Calculated properties

Crystal & Symmetry & System & Functional & Remark & Result \\
\hline
D022 NbPd$_{3}$ & - & substitutional Mg impurity at the Pd site (site 2 of 2), 1 in 27 & HSE06 & - & DOS within ~0.4 eV of E$_{F}$ 0.390 states/eV per atom \\
SnGe$_{2}$Si$_{4}$C$_{3}$ & Cm & - & OFR2 & - & DOS within ~0.4 eV of E$_{F}$ 0.154 states/eV per atom \\
V5Sb4 & I4/m & W substituting for V (12-fold site), 1 in 15 & HSE12s & - & DOS within ~0.4 eV of E$_{F}$ 0.445 states/eV per atom \\
strontium manganese nickel germanide (SrMnNiGe$_{2}$) & I-4m2 & neutral native Sr interstitial, 25-atom cell & r²SCAN & - & DOS within ~0.4 eV of E$_{F}$ 0.435 states/eV per atom; spin polarisation in the vicinity of the Fermi level -0.05 %; total magnetization of the cell 16.97 μ_B; largest single-site spin moment (m$_{max}$) 3.589 μ_B \\
intermetallic La$_{8}$AgGa$_{2}$ & P-1 & neutral La vacancy (8-fold site), 33-atom cell & LDA & - & DOS within ~0.4 eV of E$_{F}$ 1.103 states/eV per atom \\
YAu2Al4Si & P4/nmm & neutral Si-on-Au antisite (5-fold site), 32-atom cell & r²SCAN & - & DOS within ~0.4 eV of E$_{F}$ 0.269 states/eV per atom \\
lanthanum iridium tin germanide (La$_{2}$Ir$_{4}$Sn$_{3}$Ge) & P-4m2 & - & PBEsol & - & DOS within ~0.4 eV of E$_{F}$ 0.563 states/eV per atom \\
chromium titanium tungsten nitride (Cr$_{2}$TiW$_{2}$N$_{5}$) & P3m1 & substitutional C impurity at the N site (site 1 of 5), 1 in 20 & TASK & doubtful & DOS within ~0.4 eV of E$_{F}$ 0.447 states/eV per atom; spin polarisation in the vicinity of the Fermi level 47.98 %; total magnetization of the cell 10.15 μ_B; largest single-site spin moment (m$_{max}$) 2.651 μ_B \\